According to HISS, a Si vacancy near the interface of HfO2/SiO2 on (110)-oriented Si (in Si, 6.5 Å from interface 1 (upper Si(110) face in contact with SiO2), site coordinated by 4 Si) (remark: one site in one model; a nearby site is lower; a lower state of another sort isn't counted; a broken-symmetry spin state; the same calculation in HSE06 missed its lab check) has a Hubbard U of the defect level, U_eff, with q = +1 as the middle charge state of 0.39 eV, a Hubbard U of the defect level, U_eff, with q = 0 as the middle charge state of 0.81 eV and a Hubbard U of the defect level, U_eff, with q = -1 as the middle charge state of 0.29 eV.

At the DFT-PBEsol level, Ru randomly substituted for Al in ruthenium aluminide (Pm-3m, cubic) (2.8 per 100 lattice sites, i.e. 6% of the Al sublattice, ferromagnetic initialization) shows a site-averaged absolute magnetic moment of 0.04 μ_B and a maximum absolute atomic magnetic moment of 1.28 μ_B.

At the rev-vdW-DF2 level, SiF4* dissociation to SiF3* + F* over F-precovered (9.6 nm⁻²), Si-terminated tetragonal WSi2(112) (1.24 nm² surface supercell) (remark: this method missed its lab check on clean surfaces' barriers; the surface itself rearranges; the layer rearranges into a higher form than its reference, and a lower one may exist; an adsorbed state may be short-lived; may include a further rebuilding of the surface) shows an activation energy of the reverse reaction from the separately adsorbed products of 1.33 eV.

According to DFT (r2SCAN), Mo on In's site next to N on O's site in bixbyite In2O3 (Ia-3) (charge +2, C1 symmetry, local vibrational mode: the 2nd highest of 4 found about its light atoms, mostly of atoms other than the defect's N) (remark: its lab check passed, but had no case like this) has a ¹⁶O → ¹⁸O isotope shift of the harmonic frequency for an O atom 2.64 Å from the defect N atom of -12.1 cm-1.

According to RPBE on r2SCAN geometries, an extra Ag atom in amorphous Ta39Al14N47 (relaxed from the largest voids, mean over sites) (remark: the same calculation in r2SCAN missed its lab check; a learned potential made the glass; other atoms move most in some hops; single hops understate the barrier to diffusion) has an energy barrier of the most facile single hop of 1.20 eV and a dissolution energy at the saddle point of the lowest-barrier hop, relative to bulk Ag of 3.62 eV.

According to DFT (r2SCAN), a near-interfacial V_Ge center in a GeO2-on-Ge(001) stack (0.9 Å into the Ge from interface 1, at a site bonded to 2 Ge + 2 O) (remark: one site in one model; one charge is only metastable; the defect moves or rebonds away from this site; includes a wider rearrangement of the stack; the carrier is trapped on other atoms nearby; not converged with the cell's size; the same calculation in HSE06 missed its lab check) has a Fermi energy relative to the Ge VBM at which charge states 0 and -1 are equally stable of 0.70 eV.

At the optB88-vdW//rev-vdW-DF2 level, CHCC* on Al/Cu-terminated η2-CuAl(001), Miller indices in the b < c < a setting (remark: the same calculation in rev-vdW-DF2 missed its lab check) shows a ΔE_form (ref. CH4(g) and H2(g)) of 4.71 eV.

At the r2SCAN + one-dimensional multiphonon theory with HSE06 coupling level, Be on C's site next to a vacancy of C in C (Fd-3m) (net spin 2 μB at charge -2 and 1 μB at charge -3) (remark: an unsure charge correction; the carrier changes its orbital on the way; the repulsion is overstated; such values missed their lab check badly, and real capture can be far faster) shows an electron-capture cross section of the -2 charge state at 300 K, direct multiphonon process of 1.7e-22 cm².

According to hybrid DFT (HSE06), Al on Ga's site next to Ca on Ga's site in beta-Ga2O3 (C2/m) (charge 0, spin 1/2, on the Ga site with 6 O at a mean 2.00 Å and the Ga site with 6 O at a mean 2.00 Å, about C1 symmetry, nucleus: O with 2 Ga at 1.87 to 1.88 Å and 1 Al at 1.90 Å, 2.6 Å from the atom with the most spin) has an atomic p spin population ρ_p (PAW sphere) of 0.066 electrons.

According to ωB97M-V/SMD//B3LYP-D4, the breaking of the Si–N bond of Si(NH2)2-NH by a water molecule with the aid of H3PO4 in aqueous medium (silicon nitride modeled as the ring cluster Si(NH2)2NH(SiH2NH)3) (microsolvated by 3 extra waters, 1 mol/L etchant, associative route) (remark: this method missed its lab check; probably overstates the barrier, as another protonated group would leave first; another path, with a much lower barrier, may be taken instead; ωB97M-V's Si-N barriers are far below those from measured etch rates) has a gas-phase electronic component of the free-energy barrier at 25 °C of 81.3 kJ/mol, an implicit solvation contribution to the free energy barrier at 25 °C of -29.3 kJ/mol, a zero-point energy contribution to the Gibbs free energy of activation at 25 °C of -2.2 kJ/mol, a finite-temperature enthalpy correction to the Gibbs free energy barrier (without ZPVE) at 25 °C of -2.0 kJ/mol and an activation entropy term −TΔS‡ at 25 °C of 5.1 kJ/mol.

According to RPBE ΔSCF on r2SCAN+rVV10 geometries, a surface Ti atom (bonded to 5 N, and to F of the adsorbate; level with the adsorbate-free surface's top heavy atom; one of 4 alike) beside the adsorbed product of the step WF6 → WF5* + F* on clean TiN(100) slab (at a coverage of 0.86/nm²) (remark: its lab check passed, but had no case like this; the program warned about the relaxation's electronic state; the product may have lower forms) has a XPS chemical shift of Ti 2p3/2 from the substrate component of 0.06 eV.

According to r2SCAN ΔSCF, an In atom (with a share of the trapped electrons; neighbours O at 2.19, 2.19, 2.32 and 2.42 Å; nearest metal Ga at 2.59 Å; 1.88 Å from the defect) at an O vacancy (charge 0; the missing O was bonded to 2 In, 1 Ga and 1 Zn; nearest metals In at 1.9 Å, Ga at 2.2 Å, Zn at 2.4 Å, In at 2.8 Å and Ga at 3.5 Å) in amorphous mixed oxide of indium, gallium and zinc in the atomic proportions 2:3:1 (remark: not checked against measurements; a learned potential made the glass) has a ΔBE(In 3d) relative to the In mean in the defect-free film of -0.19 eV.